DFT results

Formula; Space group; System; Functional; Remark; Result
amorphous In-Zn oxide (In:Zn = 1:2); -; O atom (neighbours Zn at 1.98 Å (which has 4 O), Zn at 2.05 Å (4 O), Zn at 2.09 Å (5 O), In at 2.33 Å (5 O)), defect-free, quenched sample 5; HSE06 ΔSCF on r²SCAN geometries; "not checked against measurements; a learned potential made the glass"; O 1s core-level shift (CLS) from the mean O binding energy in the pristine film -0.39 eV
bare CoSi2(111), ending in a Si-Co-Si trilayer; -; O atom (bonded to W, and to Si of the surface) of intact adsorbed WOCl4, coverage 0.91 per nm²; PBEsol ΔSCF on r²SCAN+rVV10 geometries; "not checked against measurements; partly dissociated, with a bond stretched by over 18%; at best metastable, as a reacted form is lower"; ΔBE(O 1s) vs. O bonded to W in WOCl4(g) (adsorbate-free surface work function Φ added) -2.67 eV
HfO2/SiO2 on strained Si0.5Ge0.5(001) with the in-plane lattice constant of Si; -; "O atom (bonded to 2 Si at 1.61 to 1.70 Å with an angle of 161°; 1.7 Å from the defect's centre; at the Si0.5Ge0.5/SiO2 interface at the channel's lower face) at a Si dangling bond (backed by one Ge, one O and one Si) (charge -1; at the Si0.5Ge0.5/SiO2 interface at the channel's lower face) in a stack"; PBEsol ΔSCF on HSE06 geometries; "atoms' shifts narrowly missed their lab check; one small model of the interface; the alloy is an ordered stand-in"; "defect-induced shift in the O 1s binding energy of the same atom -0.86 eV; initial-state term of ΔEB(O 1s) relative to the same atom in the defect-free model -0.64 eV; O 1s chemical shift due to final-state effects, relative to the same atom in the defect-free system -0.22 eV"
β-gallia; -; nearest-neighbor C_{O}–Zn_{Ga} pair, charge +3, on the O site with 3 Ga at 1.84 to 1.94 Å and the Ga site with 4 O at 1.84 to 1.87 Å, atom: O with 1 C at 1.29 Å and 1 Ga at 2.12 Å, 1.3 Å from the defect; HSE06 ΔSCF on r²SCAN geometries; such values missed their lab check; "ΔEB(O 1s) relative to the same site in the perfect lattice 2.77 eV; O 1s core-level shift with respect to the site-averaged pristine bulk value 2.87 eV"
amorphous InGaZnO4 with an amorphous Al2O3 overlayer; -; "O atom (bonded to 4 Al at 1.85 to 1.98 Å; 4.0 Å from the defect's centre; 1.1 Å into the amorphous Al2O3 from the interface) at an O vacancy (charge +2; 5.1 Å into the amorphous Al2O3 from the interface) in a stack"; HSE06 ΔSCF; "atoms' shifts narrowly missed their lab check; one small model of the interface; includes a wider rearrangement of the stack; not converged with the cell's size"; ΔBE(O 1s) vs. the interior mean of defect-free amorphous Al2O3 1.84 eV
gaseous propionic acid (EtCOOH); -; O atom (bonded to C), isolated molecule; all-electron r²SCAN ΔSCF on r²SCAN+rVV10 geometries; -; O 1s binding energy shift relative to O bonded to 2 H in gas-phase H2O -1.86 eV
TiN(111)/orthorhombic Hf0.5Zr0.5O2/TiN(111) stack with 5.6 additional O atoms per nm²; -; "O atom (bonded to 3 Ti at 2.20 to 2.27 Å and 2 Zr at 2.30 to 2.37 Å; 3.0 Å from the defect's centre; 1.4 Å outside the electrode's outer plane that the polarization points away from) at N on O's site (1.3 Å outside the electrode's outer plane that the polarization points away from) in a stack"; PBEsol ΔSCF on r²SCAN geometries; "atoms' shifts narrowly missed their lab check; one small model of the interface; the oxide has a head-to-head domain wall"; "defect-induced shift in the O 1s binding energy of the same atom -0.09 eV; initial-state term of ΔEB(O 1s) relative to the same atom in the defect-free model -0.07 eV; O 1s chemical shift due to final-state effects, relative to the same atom in the defect-free system -0.02 eV"
SiO2 on (110)-oriented Si; -; "O atom (bonded to 2 Si at 1.61 to 1.62 Å with an angle of 138°; 2.2 Å from the defect's centre; 1.8 Å into the amorphous SiO2 from the interface) at a Si dangling bond (backed by two O and one Si) with added Cl (charge 0; 1.8 Å into the amorphous SiO2 from the interface) in a stack"; r²SCAN ΔSCF on HSE06 geometries; "atoms' shifts narrowly missed their lab check; one small model of the interface"; ΔBE(O 1s) vs. the interior mean of defect-free amorphous SiO2 -0.44 eV
sandwich of non-crystalline SiO2 between ruthenium (0001) slabs enriched in oxygen by 1.1 atoms per nm²; -; "added O atom (bonded to 4 Ru at 1.91 to 1.93 Å; 3.5 Å into the electrode from the electrode's outer plane) at interstitial O (3.5 Å into the electrode from the electrode's outer plane) in a stack"; LAK ΔSCF on r²SCAN geometries; "atoms' shifts narrowly missed their lab check; one small model of the interface; the shift's zero is unsure by a few tenths of an eV; includes this model's interface dipole"; O 1s core-level shift (CLS) referenced to the average binding energy 3 to 5.5 Å from the metal in amorphous SiO2 with the defect absent -0.95 eV
wurtzite ZnO; P63mc; Ag on Zn's site next to Al on Zn's site, charge 0, atom: O with 1 Al at 1.74 Å, 2 Zn at 1.97 to 1.98 Å and 1 Ag at 2.37 Å, 1.7 Å from the defect; r²SCAN ΔSCF; such values missed their lab check; "ΔBE(O 1s) vs. defect-free bulk 0.03 eV; initial-state O 1s binding-energy shift with respect to the pristine crystal -0.20 eV; ΔEB(O 1s) due to final-state effects (vs. the pristine host) 0.23 eV"
amorphous Ga-Zn oxide (Ga:Zn = 2:1); -; O atom (neighbours Ga at 1.92 Å (which has 4 O), Zn at 1.94 Å (4 O), Zn at 2.00 Å (4 O), Zn at 2.16 Å (4 O)), defect-free, quenched sample 4; LAK ΔSCF on r²SCAN geometries; "not checked against measurements; a learned potential made the glass"; O 1s core-level shift (CLS) from the mean O binding energy in the pristine film 0.16 eV
amorphous In-Ga-Zn oxide (In:Ga:Zn = 3:2:1); -; "O atom (neighbours Ga at 1.85 Å (which has 4 O), Zn at 1.86 Å (4 O), In at 2.06 Å (5 O); 2.32 Å from the defect) at an O vacancy (charge +2; the missing O was bonded to 1 In, 2 Ga and 1 Zn; nearest metals In at 2.3 Å, Zn at 2.4 Å, Ga at 2.6 Å, Ga at 2.7 Å and Ga at 3.1 Å)"; r²SCAN ΔSCF; "not checked against measurements; a learned potential made the glass; without the cell's charged background, about 0.2 eV higher per unit of positive charge"; O 1s core-level shift (CLS) from the mean O binding energy in the pristine film 0.74 eV
HfO2/SiO2 (IL)/Si(001); -; "O atom (bonded to 2 Si at 1.62 to 1.70 Å and 1 Hf at 2.42 Å; 2.5 Å from the defect's centre; 0.9 Å into the amorphous SiO2 from the SiO2/HfO2 interface nearest the channel's upper face) at an O vacancy (charge 0; 1.6 Å into the amorphous SiO2 from the SiO2/HfO2 interface nearest the channel's upper face) in a stack"; HSE06 ΔSCF; "atoms' shifts narrowly missed their lab check; one small model of the interface"; O 1s core-level shift (CLS) referenced to the mean binding energy within the a-SiO2 on the channel's upper side in the absence of the defect 0.61 eV
monoclinic hafnium dioxide; P2_1/c; nearest-neighbor Sr_{Hf}–Cu_{i} pair, charge -1, atom: O with 2 Hf at 2.00 to 2.11 Å, 1 Cu at 2.05 Å and 1 Sr at 2.35 Å, 2.1 Å from the defect; r²SCAN ΔSCF; such values missed their lab check; "ΔEB(O 1s) relative to the same site in the perfect lattice -0.46 eV; O 1s core-level shift with respect to the site-averaged pristine bulk value -0.71 eV; O 1s BE shift due to initial-state effects, relative to the same lattice site in the pristine bulk -0.34 eV; final-state contribution to the O 1s core-level shift relative to the same site in the perfect crystal -0.12 eV"
rhombohedral lanthanum aluminum oxide; -; nearest-neighbor Mg_{Al}–Si_{Al} pair, charge 0, atom: O with 1 Si at 1.75 Å, 1 Mg at 2.06 Å and 4 La at 2.53 to 2.86 Å, 1.7 Å from the defect; r²SCAN ΔSCF; such values missed their lab check; "ΔBE(O 1s) vs. defect-free bulk 0.18 eV; initial-state O 1s binding-energy shift with respect to the pristine crystal 0.13 eV; ΔEB(O 1s) due to final-state effects (vs. the pristine host) 0.05 eV"
clean hexagonal La2O3(0001); -; "O atom (bonded to C, and to La of the surface; one of 3 alike) of intact adsorbed Mo(CO)6, adsorbate coverage of 0.83 per nm²"; HSE06 ΔSCF on r²SCAN+rVV10 geometries; "its lab check passed, but had no case like this; the substrate's O line converged slowly; a bond of the surface opens; a little less sure, as it converged slowly"; ΔBE(O 1s) vs. the substrate peak 4.57 eV
TaN(001)/a-HfO2/TaN(001) stack with 4.8 extra O atoms per nm²; -; "O atom (bonded to 1 Ta at 1.99 Å and 2 Hf at 2.11 to 2.34 Å; 2.6 Å from the defect's centre; 1.9 Å into the amorphous HfO2 from the electrode's outer plane) at O on N's site (0.9 Å outside the electrode's outer plane) in a stack"; LAK ΔSCF on r²SCAN geometries; "atoms' shifts narrowly missed their lab check; one small model of the interface; the stack has a lower, rebuilt form; the shift's zero is unsure by a few tenths of an eV"; O 1s core-level shift (CLS) referenced to the average binding energy 3 to 5.5 Å from the metal in amorphous HfO2 with the defect absent -0.92 eV
amorphous In-Zn oxide (In:Zn = 5:1); -; "O atom (neighbours In at 2.05 Å (which has 4 O), In at 2.15 Å (5 O), In at 2.25 Å (5 O), In at 2.38 Å (6 O); 2.63 Å from the defect) at an O vacancy (charge +2; the missing O was bonded to 2 In and 2 Zn; nearest metals Zn at 2.3 Å, In at 2.4 Å, In at 2.4 Å, Zn at 2.7 Å and In at 3.8 Å)"; LAK ΔSCF on r²SCAN geometries; "not checked against measurements; a learned potential made the glass; without the cell's charged background, about 0.2 eV higher per unit of positive charge"; O 1s core-level shift (CLS) from the mean O binding energy in the pristine film 0.69 eV
amorphous HfO2 on amorphous Al2O3; -; "O atom (bonded to 3 Al at 1.74 to 1.85 Å; 2.4 Å from the defect's centre; 3.0 Å into the amorphous Al2O3 from the interface) at an O vacancy (charge 0; 1.9 Å into the amorphous Al2O3 from the interface) in a stack"; r²SCAN ΔSCF on HSE06 geometries; "atoms' shifts narrowly missed their lab check; one small model of the interface"; ΔBE(O 1s) vs. the interior mean of defect-free amorphous Al2O3 -0.06 eV
a-InZnO (In:Zn = 2:1); -; O atom (of those within 4 Å) whose 1s level changes most at an O vacancy (charge 0); HSE06 ΔSCF on r²SCAN geometries; "not checked against measurements; a learned potential made the glass; some sites may ionize in a larger cell; some sites aren't minima in HSE06; some sites include a lasting rearrangement of the glass"; ΔEB(O 1s) relative to the O average in the defect-free film (mean of the 5 sites coordinated to 4 In) -0.09 eV
amorphous In-Ga-Zn oxide (In:Ga:Zn = 1:3:6); -; "O atom (neighbours Zn at 1.90 Å (which has 4 O), Zn at 1.97 Å (4 O), Zn at 2.00 Å (4 O), Zn at 2.09 Å (5 O); 3.06 Å from the defect) at an O vacancy with one H 4.0 Å away (charge -1; as H on metal; the missing O was bonded to 2 Ga and 2 Zn; the metals nearest to the vacant site are Ga at 1.3 Å, Zn at 1.8 Å, Zn at 2.0 Å, Zn at 3.1 Å and Ga at 3.6 Å)"; HSE06 ΔSCF on r²SCAN geometries; "not checked against measurements; a learned potential made the glass; metals trap two of the electrons, and in HSE06 such forms are almost never as stable as charge +1; includes a lasting rearrangement of the glass; without the cell's charged background, about 0.2 eV higher per unit of positive charge"; O 1s core-level shift (CLS) from the mean O binding energy in the pristine film -0.22 eV
amorphous SiO2 with an amorphous Al2O3 overlayer; -; "O atom (bonded to 3 Al at 1.83 to 1.86 Å; 2.4 Å from the defect's centre; 4.7 Å into the amorphous Al2O3 from the interface) at an O vacancy (charge 0; 3.7 Å into the amorphous Al2O3 from the interface) in a stack"; HSE06 ΔSCF; "atoms' shifts narrowly missed their lab check; one small model of the interface"; ΔBE(O 1s) vs. the interior mean of defect-free amorphous Al2O3 -0.29 eV
amorphous indium gallium zinc oxide with an atomic ratio of In:Ga:Zn = 4:1:1; -; O atom (neighbours In at 2.19 Å (which has 6 O), In at 2.20 Å (6 O), In at 2.24 Å (6 O), In at 2.36 Å (6 O), In at 2.46 Å (6 O)), quenched, defect-free, sample ID 6; r²SCAN ΔSCF; "not checked against measurements; a learned potential made the glass"; O 1s core-level shift (CLS) from the mean O binding energy in the pristine film -0.02 eV
clean (101)-oriented anatase-type TiO2 surface; -; O atom (bonded to C, and to Ti of the surface) of intact adsorbed acetic acid, adsorbate coverage of 0.86 per nm²; r²SCAN ΔSCF on r²SCAN+rVV10 geometries; not checked against measurements; "EB(O 1s) − EB(O 1s, O bonded to C in AcOH gas) -0.26 eV; initial-state term of ΔEB(O 1s) relative to O attached to C in AcOH gas 1.50 eV; screening contribution to the O 1s binding energy shift with respect to O bound to C in gaseous AcOH -1.76 eV"
bilayer model 2 of a-SiO2 on top of a-InGaZnO4; -; "O atom (bonded to 2 Zn at 1.88 Å and 1 In at 2.09 Å; 2.9 Å from the defect's centre; 1.2 Å into the amorphous InGaZnO4 from the interface) at an O vacancy with added H (charge +1; 0.1 Å into the amorphous SiO2 from the interface) in a stack"; PBEsol ΔSCF on HSE06 geometries; "atoms' shifts narrowly missed their lab check; one small model of the interface; includes a wider rearrangement of the stack"; "ΔBE(O 1s) vs. the interior mean of defect-free amorphous InGaZnO4 -0.21 eV; initial-state term of the O 1s XPS chemical shift, measured from the mean peak position within the amorphous InGaZnO4 layer of the model without the defect -0.29 eV; final-state term in ΔEB(O 1s), taking the interior mean of the defect-free amorphous InGaZnO4 as zero 0.08 eV"
a-GaZnO (Ga:Zn = 1:2); -; "O atom (neighbours Ga at 1.89 Å (which has 5 O), Zn at 1.96 Å (3 O), Zn at 1.97 Å (4 O), Zn at 2.02 Å (4 O); 2.76 Å from the defect) at an O vacancy holding one H (charge +1; as H on metal; the missing O was bonded to 1 Ga and 2 Zn; nearest metals Ga at 1.7 Å, Zn at 1.9 Å, Zn at 3.3 Å, Zn at 3.3 Å and Ga at 3.3 Å)"; HSE06 ΔSCF on r²SCAN geometries; "not checked against measurements; a learned potential made the glass; without the cell's charged background, about 0.2 eV higher per unit of positive charge"; O 1s core-level shift (CLS) from the mean O binding energy in the pristine film 0.05 eV
quartz-type germanium oxide; -; nearest-neighbor Va_{Ge}–Va_{O} pair, charge -2, atom: O with 1 Ge at 1.68 Å, 2.0 Å from the defect; r²SCAN ΔSCF; "such values missed their lab check; an unsure alignment"; "ΔBE(O 1s) vs. defect-free bulk -3.70 eV; initial-state O 1s binding-energy shift with respect to the pristine crystal -3.28 eV"
amorphous indium gallium zinc oxide with an atomic ratio of In:Ga:Zn = 1:2:1; -; "O atom (neighbours Ga at 1.82 Å (which has 3 O), Ga at 1.87 Å (4 O), In at 2.38 Å (5 O); 2.36 Å from the defect) at an O vacancy holding one H (charge +1; as H on metal; the missing O was bonded to 1 In and 2 Ga; nearest metals Ga at 1.9 Å, In at 2.1 Å, Ga at 2.4 Å, Zn at 2.8 Å and In at 3.6 Å)"; r²SCAN ΔSCF; "not checked against measurements; a learned potential made the glass; without the cell's charged background, about 0.2 eV higher per unit of positive charge"; O 1s core-level shift (CLS) from the mean O binding energy in the pristine film 0.75 eV
hydroxyl-covered monoclinic ZrO2(-111) with a bridging OH density of 4.5 × 10¹⁴ cm⁻²; -; "O atom (bonded to C, and to Zr of the surface; accepting an H bond from O) of intact adsorbed CF3COOH, adsorbate coverage of 0.75 per nm²"; HSE06 ΔSCF on r²SCAN+rVV10 geometries; "not checked against measurements; at best metastable, as a reacted form is lower; a bond of the surface opens"; EB(O 1s) − EB(O 1s, O bonded to C in CF3COOH gas) -3.43 eV
non-crystalline InGaZnO4 formed by cooling at 3 kelvin per picosecond; -; "O atom (neighbours Zn at 1.94 Å (which has 4 O), Zn at 2.03 Å (4 O), Zn at 2.11 Å (4 O), In at 2.13 Å (6 O); 3.46 Å from the defect) at an O vacancy (charge +2; the missing O was bonded to 2 In and 2 Zn; nearest metals Zn at 2.1 Å, In at 2.2 Å, In at 2.3 Å, Zn at 2.5 Å and Ga at 2.7 Å)"; HSE06 ΔSCF on r²SCAN geometries; "not checked against measurements; a learned potential made the glass; includes a lasting rearrangement of the glass; without the cell's charged background, about 0.2 eV higher per unit of positive charge"; O 1s core-level shift (CLS) from the mean O binding energy in the pristine film -0.27 eV
amorphous indium gallium zinc oxide with an atomic ratio of In:Ga:Zn = 1:1:2; -; O atom (neighbours Ga at 1.96 Å (which has 5 O), Zn at 2.08 Å (5 O), In at 2.15 Å (6 O), In at 2.18 Å (5 O)), quenched, defect-free, sample ID 7; r²SCAN ΔSCF; "not checked against measurements; a learned potential made the glass"; O 1s core-level shift (CLS) from the mean O binding energy in the pristine film -0.36 eV
GeO2 on (001)-oriented Ge; -; "O atom (bonded to 2 Ge at 1.74 to 1.75 Å with an angle of 135°; 2.6 Å from the defect's centre; 2.8 Å into the amorphous GeO2 from the interface) at an O vacancy (charge 0; 2.6 Å into the amorphous GeO2 from the interface) in a stack"; HSE06 ΔSCF; "atoms' shifts narrowly missed their lab check; one small model of the interface"; ΔBE(O 1s) vs. the interior mean of defect-free amorphous GeO2 -0.20 eV